Simulation summary

Crystal, Symmetry, Functional, Result
CuSbS₃, R-3, r2SCAN+rVV10, first moment of the normalized copper partial phonon density of states 143 cm^-1; first moment of the normalized antimony partial phonon density of states 145 cm^-1; first moment of the normalized sulfur partial phonon density of states 256 cm^-1
double perovskite NaBa₂IO₆, -, DFT (r2SCAN), first moment of the normalized sodium partial phonon density of states 236 cm^-1; first moment of the normalized barium partial phonon density of states 99 cm^-1; first moment of the normalized iodine partial phonon density of states 279 cm^-1; first moment of the normalized oxygen partial phonon density of states 412 cm^-1
orthorhombic Ba2SiO4, Pnma, DFT (r2SCAN), first moment of the normalized barium partial phonon density of states 102 cm^-1; first moment of the normalized silicon partial phonon density of states 586 cm^-1; first moment of the normalized oxygen partial phonon density of states 414 cm^-1
L12 ScPt₃, -, DFT (r2SCAN), first moment of the normalized scandium partial phonon density of states 229 cm^-1; first moment of the normalized platinum partial phonon density of states 119 cm^-1
Na3FeF6, P21/c, r2SCAN+U, first moment of the normalized sodium partial phonon density of states 193 cm^-1; first moment of the normalized iron partial phonon density of states 285 cm^-1; first moment of the normalized fluorine partial phonon density of states 272 cm^-1
LiCu₂AsS₄, I-42m, DFT (r2SCAN), first moment of the normalized lithium partial phonon density of states 315 cm^-1; first moment of the normalized copper partial phonon density of states 116 cm^-1; first moment of the normalized arsenic partial phonon density of states 207 cm^-1; first moment of the normalized sulfur partial phonon density of states 250 cm^-1
LiBeAs, P4/nmm, DFT (r2SCAN), first moment of the normalized lithium partial phonon density of states 262 cm^-1; first moment of the normalized beryllium partial phonon density of states 413 cm^-1; first moment of the normalized arsenic partial phonon density of states 161 cm^-1
Li₂VO(SO₄)₂, I4cm, r2SCAN+U, first moment of the normalized lithium partial phonon density of states 388 cm^-1; first moment of the normalized vanadium partial phonon density of states 335 cm^-1; first moment of the normalized sulfur partial phonon density of states 691 cm^-1; first moment of the normalized oxygen partial phonon density of states 509 cm^-1